Simulation summary

ωB97X-D3(BJ) predicts that the gas-phase proton-transfer reaction Nb(CH3)3Cl2 + HCOOH → Nb(HCOO)(CH3)2Cl2 + CH4 has a Nb-O bond length in the first product (bond formed by the reaction) of 2.18 angstrom, a Mayer bond index for the Nb-O bond formed in the first product of 1.09, a Hirshfeld charge of Nb in the first product of 0.81 e, a H–C internuclear separation for the new bond in the second-listed product of 1.10 angstrom and a MBO of the newly formed H–C bond in product 2 of 1.00.
ωB97X-D3(BJ) predicts that the gas-phase proton-transfer reaction Nb(CH3O)5 + HCOOH → Nb(CH3O)4(HCOO) + CH3OH has a Nb–O bond distance (reacting bond, first reactant) of 1.90 angstrom, a Mayer bond order (MBO) of the reactive Nb–O bond in the first reactant of 0.96, a net charge on the Nb atom in reactant 1 by Hirshfeld partitioning of 1.00 e, a length of the reacting H–O bond in the second reactant of 0.97 angstrom and a Mayer bond order of the second reactant's reacting hydrogen–oxygen bond of 0.95.